Calculated properties

compound  space group  theory  DOS near EF (about ±0.2 eV) [states/eV per atom]  spin polarization P close to the Fermi level [%]  maximum site-projected spin moment [μ_B]
Bi1 O2 Pr2  I4/mmm  PBEsol  2.854  93.65  1.782